First-principles data

| crystal | symmetry | case | method | density of electronic states g(E) within roughly 0.2 eV on either side of the Fermi level [states/eV per atom] |
|---|---|---|---|---|
| orthorhombic ordered PdGe₀.₅Si₀.₅ | Pmc2₁, orthorhombic | - | DFT-PBE | 0.279 |
| (001)-oriented tetragonal zirconium monosulfide surface | P4/nmm, tetragonal | slab thickness = 5.4 Å | DFT-PBEsol | 0.626 |